crystal; symmetry; case; method; result
Ni1 Sc1; Pm-3m; -; WC+SOC; electronic DOS in a window of about ±0.4 eV centered on the Fermi energy 0.699 states/eV per atom
Cu4 Mo1 Nb1 Ti6; Pmmm; m/n superlattice, m = 2, n = 2; HSE06; calculated VBM–CBM gap 0.00 eV
Cd4 Mg2 S4 Se1 Te1; Cm; -; PBEsol; ΔE_f -0.78 eV/atom
ordered Zr0.5Hf0.5Si; Pmn2_1; -; PBEsol; ΔE_f -0.96 eV/atom
L11 PtCu; -; -; WC; volume 13.6 Å3/atom
Co1 Cr4 Rh1; F-43m; m/n superlattice, m = 1, n = 1; r²SCAN; "mass density 8.756 g/cm³; mean nearest-neighbour (NN) spacing 2.418 Å; lattice parameter a 6.546 Å; average distance between Rh and its 16 nearest neighbours 2.748 Å; average distance between Co and its 16 nearest neighbours 2.741 Å"
Ru2 Y3 Zn1; P4/mmm; -; PET-OMAD-S (machine-learned potential); "elastic constant C44 35.41 GPa; ν (Hill average) 0.304; speed of sound (longitudinal, polycrystalline) 4.375 km s⁻¹; speed of sound (shear waves, polycrystal) 2.320 km s⁻¹; Debye temperature Θ_D from the average sound velocity 284.6 K"
Ca1 La1 Te2; P4/mmm; -; MVS; electronic DOS in a window of about ±0.4 eV centered on the Fermi energy 0.410 states/eV per atom